First-principles data

clean Si0.25Ge0.75(001)-(2×1) surface, band of the scissor of AsH2 bonded to Si (one mode per cell) at the reacting site after the step AsH3(g) → AsH2* + H* (at the two atoms of one dimer (bare Si and bare Si)), cell area 2.5 nm²
functional: r²SCAN+rVV10
remark: the product may have lower forms
band position (harmonic approximation): 972 cm⁻¹
vibrational wavenumber in the harmonic approximation with hydrogen exchanged for deuterium: 692 cm⁻¹

bare W(110), Cl atom (bonded to 3 W of the surface) of reacted SiCl2 (split into ClSi (on W) and Cl (on W)), coverage 0.88 per nm²
functional: r²SCAN on r²SCAN+rVV10 geometries
remark: other products may be lower
atoms-in-molecules (AIM) charge on Cl in the ground state: -0.61 e
atoms-in-molecules (AIM) charge on Cl with the core vacancy present and its charge counted: -0.12 e
extra electrons in the adsorbate's Bader volumes with the core hole relative to the ground state (overestimate of charge transfer): 0.56

cubic Y2O3 [Ia-3], Ca on Y's site next to F on O's site, in its lowest form at each charge
functional: HSE06
remark: not checked against measurements
formation energy relative to the unstrained crystal at -1.5% hydrostatic volume strain, defect charge 0: 36 meV
formation energy relative to the unstrained crystal at +1.5% hydrostatic volume strain, defect charge 0: -40 meV
formation energy shift for q = 0 under -2% in-plane biaxial strain on (001), energetically preferred orientation: 19 meV
formation energy shift for q = 0 under +2% in-plane biaxial strain on (001), energetically preferred orientation: -86 meV
E_form(ε = -1%) − E_form(ε = 0), uniaxial σ ∥ [110], q = 0, lowest-energy orientation: 2 meV
E_form(ε = +1%) − E_form(ε = 0), uniaxial σ ∥ [110], q = 0, lowest-energy orientation: -17 meV

gas-phase dissociation Hf(SiCl3)(NMe2)3 → Hf(SiCl3)(NMe2)2 + NMe2
functional: r²SCAN-D4//ωB97X-D3(BJ)
remark: not checked against measurements
BDE(0 K): 4.25 eV